Calculated properties

MoAl$_{12}$ [Im-3, no. 204] was studied in PBEsol+DMFT, where its largest lasting magnetic moment of any d shell in the paramagnetic regime equals 0.058 μ_B, its largest instantaneous d-shell magnetic moment equals 1.694 μ_B and its QP mass enhancement equals 1.015.
La$_{3}$MnFeSb$_{3}$O$_{14}$ [R-3m, no. 166] was studied in PBEsol+DMFT, where its largest lasting magnetic moment of any d shell in the paramagnetic regime equals 4.835 μ_B and its largest instantaneous d-shell magnetic moment equals 4.851 μ_B.
Within PBEsol+DMFT, MnFe$_{2}$PtNi$_{2}$ [C2/m, no. 12] is found to have a largest lasting magnetic moment of any d shell in the paramagnetic regime of 3.376 μ_B and a largest instantaneous d-shell magnetic moment of 3.580 μ_B.
ScRuAl5 [P4/mmm] was studied in PBEsol+DMFT, where its largest lasting magnetic moment of any d shell in the paramagnetic regime equals 0.055 μ_B, its largest instantaneous d-shell magnetic moment equals 1.349 μ_B and its QP mass enhancement equals 1.034.
Within PBEsol+DMFT, karelianite (V$_{2}$O$_{3}$) is found to have a largest lasting magnetic moment of any d shell in the paramagnetic regime of 1.632 μ_B, a largest instantaneous d-shell magnetic moment of 2.063 μ_B and a QP mass enhancement of 4.913.
Fe3Co3Pt2 [Fmmm] (-1.5% biaxial strain in the (010) plane) was studied in PBEsol+DMFT, where its largest lasting magnetic moment of any d shell in the paramagnetic regime equals 2.198 μ_B and its largest instantaneous d-shell magnetic moment equals 2.598 μ_B.
Within PBEsol+DMFT, V$_{11}$Co [Immm, no. 71] is found to have a largest lasting magnetic moment of any d shell in the paramagnetic regime of 0.278 μ_B, a largest instantaneous d-shell magnetic moment of 1.909 μ_B and a QP mass enhancement of 1.313.
Within PBEsol+DMFT, RhCo$_{3}$Ni$_{2}$Ga$_{6}$ [I4/mmm, no. 139] (-3% biaxial strain in the (110) plane) is found to have a largest lasting magnetic moment of any d shell in the paramagnetic regime of 0.301 μ_B, a largest instantaneous d-shell magnetic moment of 1.405 μ_B and a QP mass enhancement of 1.454.